## amorphous SiO2 with 4.1 OH per nm², reaction O-[C3H9Si]* + ZrCp(NMe2)3 → O-Zr(C5H5)(NMe2)2* + [C3H9Si]NMe2 (ZrCp(NMe2)3 = (cyclopentadienyl)tris(dimethylamido)zirconium) at a full inhibitor layer of (dimethylamino)trimethylsilane (bound by SiMe3(NMe2) + H* → SiC3H9* + C2H7N; 2.8 per nm²), less one molecule per cell,, 1.45 nm² cell, gas at 10 Pa
transition-state theory on ωB97M-V//r2SCAN+rVV10 results
remark: not checked against measurements; a higher saddle may lie on the way; a spectator ligand has slipped on or left its metal; from a constrained structure, not a true saddle; one patch of a glass that a learned potential made; the slab has a lower form; with estimated vibrations
log10(r_net / s⁻¹) per site at 150 °C, competing reactions neglected: -25.5
log10(r_net / s⁻¹) per site at 250 °C, competing reactions neglected: -21.3
log10(r_net / s⁻¹) per site at 350 °C, competing reactions neglected: -18.4

## amorphous HfO2 with 6.7 OH per nm², reaction O-H* + Mo(NtBu)2(NMe2)2 → O-Mo(NtBu)2(NMe2)* + HNMe2 (Mo(NtBu)2(NMe2)2 = bis(tert-butylimido)bis(dimethylamido)molybdenum), 2.39 nm² cell, gas at 10 Pa
transition-state theory on ωB97M-V//r2SCAN+rVV10 results
remark: not checked against measurements; one patch of a glass that a learned potential made
Arrhenius activation energy for desorption of the gaseous product at 250 °C: 0.93 eV
log10 k_des (k_des in s⁻¹) for the gaseous product at 250 °C: 11.0

## bare Ru(0001), reaction HfCl4 → HfCl3* + Cl* at a full inhibitor layer of (dimethylamino)dimethyl(octyl)silane (bound by SiMe2(nOct)(NMe2) → SiC12H28N* + ½ H2; 1.9 per nm²), less one molecule per cell,, 1.57 nm² cell
r2SCAN+rVV10 results
remark: not checked against measurements; the inhibitors move aside, over an unknown barrier; the reference layer relaxed to a lower form
final-state energy with products adsorbed, relative to reactants at infinite separation: -2.83 eV

## Cu (111), bare, reaction Hf(MeCp)2Me2 → C14H19Hf* + H* (by C-H scission; Hf(MeCp)2Me2 = dimethylbis(methylcyclopentadienyl)hafnium), 1.48 nm² supercell
optB88-vdW//r2SCAN+rVV10 results
remark: r2SCAN+rVV10 missed its lab check on barriers
surface reaction barrier starting from the adsorbed state: 1.51 eV
TS energy relative to separated reactants: 0.49 eV

## Mo (110), bare, reaction Mo(CO)6 → Mo(CO)5* + CO* at a full inhibitor layer of 2,2,6,6-tetramethyl-3,5-heptanedione (enol) (bound by Hthd → C11H19O2* + ½ H2; 1.3 per nm²), 10 Pa gas pressure, 1.54 nm² cell
transition-state theory on r2SCAN+rVV10 results
remark: not checked against measurements; from a constrained structure, not a true saddle; the rate leaves out the wait in a deeper state, so may be far too fast; the top may be a constrained point on the way into the layer; with estimated vibrations
log10 of the reverse rate constant in s⁻¹ at 250 °C: -29.6
log10 of the probability of reaction per gas-surface collision at 250 °C: -2.6

## pristine (100) surface of TiN, reaction RuO4 → RuO3* + O* at a full inhibitor layer of iodoethane (bound by EtI → C2H5* + I*; 1.7 per nm²), less one molecule per cell,, 1.78 nm² supercell
r2SCAN+rVV10 results
remark: not checked against measurements; its electronic state is in doubt; other bonds change too
final-state energy with products adsorbed, relative to reactants at infinite separation: -8.17 eV

## OH-terminated amorphous Al₂O₃ (7.2 OH nm⁻²), reaction MoCl5 → MoCl4* + Cl* at a full inhibitor layer of trimethoxy(phenyl)silane (bound by SiPh(OMe)3 + H* → SiC8H11O2* + CH4O; 1.8 per nm²), 1.11 nm² supercell
r2SCAN+rVV10 results
remark: not checked against measurements; in the adsorbed product the ligand only bridges to the surface; one patch of a glass that a learned potential made; the slab has a lower form
final-state energy with products adsorbed, relative to reactants at infinite separation: -1.14 eV

## a-Si₃N₄ with an areal density of 4.3 per nm² for NH₂ and 4.3 per nm² for NH, reaction [C9H21NO3Si]H* + HfCl4 → [C9H21NO3Si]HfCl3* + HCl at a full inhibitor layer of (3-aminopropyl)triethoxysilane (bound by APTES → SiC9H22NO3* + H*; 1.7 per nm²), 10 Pa gas pressure, 1.16 nm² cell
transition-state theory on HSE06-D3(BJ)//r2SCAN+rVV10 results
remark: not checked against measurements; from a constrained structure, not a true saddle; its edge-sharing tetrahedra may be unusually reactive; one patch of a glass that a learned potential made; the products lie above the transition state; the reference layer relaxed to a lower form; the slab has a lower form; with estimated vibrations
log10(r_net / s⁻¹) per site at 150 °C, competing reactions neglected: -8.5
log10(r_net / s⁻¹) per site at 250 °C, competing reactions neglected: -4.4
log10(r_net / s⁻¹) per site at 350 °C, competing reactions neglected: -1.6

## bare W(110), ZrCl4 adsorbed on a full inhibitor layer of butanethiol (bound by BuSH → C4H9S* + ½ H2; 6.1 per nm²), less one molecule per cell,, 1.48 nm² cell
transition-state theory on optB88-vdW//r2SCAN+rVV10 results
remark: not checked against measurements; it binds more strongly between the inhibitors; rates may be too high at low temperature; the reference layer relaxed to a lower form; with estimated vibrations
Arrhenius activation energy for molecular desorption (250 °C): 0.52 eV
log10(k_des/s⁻¹) for molecular desorption at 150 °C: 10.2
log10(k_des/s⁻¹) for molecular desorption at 250 °C: 11.4
log10(k_des/s⁻¹) for molecular desorption at 350 °C: 12.2

## H-terminated Si(110) (one H per top-layer Si atom), tricarbonyl(trimethylenemethane)ruthenium adsorbed, 1.25 nm² supercell
ωB97M-V//r2SCAN+rVV10 results
remark: not checked against measurements
adsorption energy for molecular (undissociated) adsorption, negative if favourable: -0.44 eV

## hydroxylated monoclinic ZrO2(-111), with 4.5 bridging OH per nm², reaction O-H* + MoO2(acac)2 → O-MoO(OH)(acac)2* (MoO2(acac)2 = bis(acetylacetonato)dioxomolybdenum), 1.33 nm² cell
HSE06-D3(BJ)//r2SCAN+rVV10 results
remark: r2SCAN+rVV10 missed its lab check on barriers; crowded by its periodic images
TS energy relative to separated reactants: -0.63 eV

## bare c-TaN(100) (distorted), reaction Hf(NMe2)4 → Hf(NMe2)3* + NMe2* (Hf(NMe2)4 = tetrakis(dimethylamido)hafnium) at a full inhibitor layer of ethanol (bound by EtOH → C2H5O* + ½ H2; 7.8 per nm²), less one molecule per cell,, 10 Pa gas pressure, 1.54 nm² cell
transition-state theory on optB88-vdW//r2SCAN+rVV10 results
remark: not checked against measurements; a structure isn't fully relaxed; from a constrained structure, not a true saddle; its electronic state is in doubt; the final products' energy is unknown; the ideal slab's distortion is peculiar to this cell; the inhibitors move aside, over an unknown barrier; with estimated vibrations
log10(r_net / s⁻¹) per site at 150 °C, competing reactions neglected: -45.0
log10(r_net / s⁻¹) per site at 250 °C, competing reactions neglected: -37.7
log10(r_net / s⁻¹) per site at 350 °C, competing reactions neglected: -32.7

## amorphous TiO2 with 4.1 OH per nm², carrying the product of Mo(C6H6)2 → Mo(C6H6)* + C6H6, reaction Mo(C6H6)* + H2 → Mo(H2)* + C6H6 (with the co-reactant's H-H bond parted), 1.46 nm² cell
HSE06-D3(BJ)//r2SCAN+rVV10 results
remark: not checked against measurements; a lower path may exist; a spin crossing wasn't calculated; one patch of a glass that a learned potential made; the precursor's own reaction is doubtful
surface reaction barrier starting from the adsorbed state: 1.22 eV
TS energy relative to separated reactants: 0.93 eV

## Pt (111), bare, reaction HfCl4 → HfCl3* + Cl* at a full inhibitor layer of pyridine (bound by pyridine → C5H4N* + ½ H2; 4.2 per nm²), 10 Pa gas pressure, 1.67 nm² cell
transition-state theory on optB88-vdW//r2SCAN+rVV10 results
remark: not checked against measurements; the inhibitors move aside, over an unknown barrier; the product can fall back, so it assumes a further step that takes 1 s; with estimated vibrations
log10(r_net / s⁻¹) per site at 150 °C, competing reactions neglected: -28.0
log10(r_net / s⁻¹) per site at 250 °C, competing reactions neglected: -25.0
log10(r_net / s⁻¹) per site at 350 °C, competing reactions neglected: -22.9

## hydroxylated wz-ZnO(0001) slab with a bridging OH surface density of 5.6 nm⁻², reaction O-H* + MoF6 → O-MoF5* + HF (with that O pulled off the surface in the product's settled form), 1.08 nm² supercell
r2SCAN+rVV10 results
remark: this method missed its lab check on barriers; the polar slab has an unscreened field; the saddle may be that of another motion
TS energy relative to separated reactants: -2.28 eV
highest barrier measured from an on-path minimum: 1.25 eV